Calculated properties

Within r2SCAN, for the best-conducting or the mean polarisation, YWC2 (Pnma, #62) (remark: above a zero of ε1 at 1.23 eV that is too damped to count) is found to have a lowest plasmon energy for the most conductive or the average polarisation of 18.72 eV. Pt2Si (P-62m, #189) was studied in r2SCAN, for the best-conducting or the mean polarisation (remark: above a zero of ε1 at 1.05 eV that is too damped to count), where its lowest plasmon energy for the most conductive or the average polarisation equals 15.87 eV. Sr3SbO (Pm-3m, #221) was studied in r2SCAN+rVV10, for the best-conducting or the mean polarisation, where its lowest plasmon energy for the most conductive or the average polarisation equals 1.93 eV. Li17Mg5Pd7Ge7Te4 (R3m, #160) was studied in r2SCAN+rVV10, for the best-conducting or the mean polarisation, where its lowest plasmon energy for the most conductive or the average polarisation equals 1.99 eV.